Simulation summary

Crystal & Symmetry & System & lab value & Functional & Remark & Result \\
\hline
MoTe2 & - & sheet & - & DFT (LDA) & - & ionisation energy 5.15 eV \\
Ba2SrTi3O9 & Cmmm & at 20 GPa & - & DFT-PBEsol & - & volume 11.2 Å^3/atom \\
ordered In0.25Ga0.75N & P3m1 & - & - & DFT-PBEsol & - & volume 12.4 Å^3/atom \\
Sc2AlN3 & P-3m1 & - & - & WC & - & electron band mass 0.29 m₀ \\
CdSn3O4 & Cm & - & - & rev-vdW-DF2 & - & volume 16.5 Å^3/atom \\
ordered TaGa0.5Al0.5 & Pmmm & -0.75% biaxial strain in the (001) plane & - & DFT-PBE & - & D(E) averaged from about 0.2 eV below to about 0.2 eV above E_F 0.389 states/eV per atom; mean Fermi speed 5.810 10⁵ m/s \\
cubic Ag2O & Pn-3m & -0.8% biaxial strain in the (001) plane & unstrained Ag2O (Pn-3m): band gap = 1.2 eV (approximate value) & DFT-HSE06 & - & calculated band gap E_g 1.22 eV \\
GeSi3C & R3m & +3.6% biaxial strain in the (0001) plane, other dimensions held & - & MACE-MPA-0 (machine-learned potential) & - & energy relative to the unstrained structure 23.71 meV/atom; average in-plane normal stress (+ tensile, − compressive) 5.812 GPa \\
Zr2TiSiO8 & I-4m2 & -1% biaxial strain in the (001) plane & - & DFT-PBE & - & energy relative to the unstrained structure 2.721 meV/atom; average in-plane normal stress (+ tensile, − compressive) -3.416 GPa \\
WSTe & R3m & +2.25% shear strain between [0001] and [1-100] & - & PBE0@PBE & - & calculated band gap E_g 1.50 eV \\
Li2CoSe2 & P-4m2 & - & - & WC & not the ground state & magnetic moment per atom 0.53 μB/atom \\
HfS2 & - & 2D form, +3% biaxial strain in its plane & - & DFT-PBE & - & electron affinity (EA) 4.96 eV \\
Si2CGe & Cm & -1.5% biaxial strain in the (001) plane, other dimensions held & - & rVV10 & doubtful & energy relative to the unstrained structure 3.573 meV/atom \\
MgCuP & Pnma & +2% biaxial strain in the (100) plane, other dimensions held & - & DFT-PBEsol & - & lowest zone-center optical phonon frequency (negative if imaginary) 58.58 cm^-1 \\
Al3InB2N6 & P1 & - & - & PET-MAD-S 1.6+D3(BJ) (machine-learned potential) & - & formation energy from the elements -1.14 eV atom⁻¹ \\
ordered Ga0.2Al0.8As & Imm2 & - & - & PBEsol+D3 & doubtful: it includes the strain energy of another functional's geometry & formation energy from the elements -0.40 eV atom⁻¹ \\